At the DFT-HSE06 level, the As vacancy adjacent to a substitutional In impurity at the Ga site in zinc-blende gallium(III) arsenide (remark: v_As can rearrange into a lower defect) shows a pair binding energy for (In_Ga–V_As)¹⁺ formed from In_Ga⁰ + V_As¹⁺ (isolated defects minus complex) of 0.62 eV, a pair binding energy for (In_Ga–V_As)¹⁻ formed from In_Ga⁰ + V_As¹⁻ (isolated defects minus complex) of 0.51 eV and a pair binding energy for (In_Ga–V_As)²⁻ formed from In_Ga⁰ + V_As¹⁻ + e⁻ (isolated defects minus complex) of 0.55 eV.